Sr3Ag3Al8 (Immm, no. 71) was studied in DFT-r2SCAN, where its hyperbolic bandwidth equals 0.00 eV and its interband ε2 averaged over 800–2500 nm equals 31.
Within DFT-r2SCAN, Pt7SnGe2 (I4/mmm, no. 139) is found to have a hyperbolic bandwidth of 0.00 eV and an interband ε2 averaged over 800–2500 nm of 35.
Fe3SnGe (R-3m, no. 166) was studied in DFT-r2SCAN, where its hyperbolic bandwidth equals 0.00 eV and its interband ε2 averaged over 800–2500 nm equals 39.
Within DFT-r2SCAN, LaZrIn6 (P4/mmm) is found to have a hyperbolic bandwidth of 0.00 eV and an interband ε2 averaged over 800–2500 nm of 37.
SrCoAl2 (Cmcm, no. 63) was studied in DFT-r2SCAN, where its hyperbolic bandwidth equals 0.00 eV and its interband ε2 averaged over 800–2500 nm equals 33.
Mg3NiIr2In3 (P-62m) was studied in DFT-r2SCAN, where its hyperbolic bandwidth equals 0.00 eV and its interband ε2 averaged over 800–2500 nm equals 43.
CaPd4Si3 (P4/mmm, no. 123) was studied in DFT-r2SCAN, where its hyperbolic bandwidth equals 0.00 eV and its interband ε2 averaged over 800–2500 nm equals 42.
Within DFT-r2SCAN, BaPdAuGa2 (P4/nmm, no. 129) is found to have a hyperbolic bandwidth of 0.00 eV and an interband ε2 averaged over 800–2500 nm of 42.
La2Pd2Ga (P4/mbm) was studied in DFT-r2SCAN, where its hyperbolic bandwidth equals 0.00 eV and its interband ε2 averaged over 800–2500 nm equals 38.
LaMgAu4Zn2 (R-3m, no. 166) was studied in DFT-r2SCAN, where its hyperbolic bandwidth equals 0.00 eV and its interband ε2 averaged over 800–2500 nm equals 47.
La5ZnAl4 (P4/mmm, no. 123) was studied in DFT-r2SCAN, where its hyperbolic bandwidth equals 0.00 eV and its interband ε2 averaged over 800–2500 nm equals 34.
CaIrZnSn (Cmc21) was studied in DFT-r2SCAN, where its hyperbolic bandwidth equals 0.00 eV and its interband ε2 averaged over 800–2500 nm equals 33.
Sr2Ni4Ga3Si (P-4m2, no. 115) was studied in DFT-r2SCAN, where its hyperbolic bandwidth equals 0.00 eV and its interband ε2 averaged over 800–2500 nm equals 38.
Within DFT-r2SCAN, SrMg4ZnIn2 (R-3m, no. 166) is found to have a hyperbolic bandwidth of 0.00 eV and an interband ε2 averaged over 800–2500 nm of 61.
Within DFT-r2SCAN, Sr2Pt4GaSi3 (P-4m2) is found to have a hyperbolic bandwidth of 0.00 eV and an interband ε2 averaged over 800–2500 nm of 40.
Within DFT-r2SCAN, Ca6Ag5Au (Cmmm) is found to have a hyperbolic bandwidth of 0.00 eV and an interband ε2 averaged over 800–2500 nm of 4.8.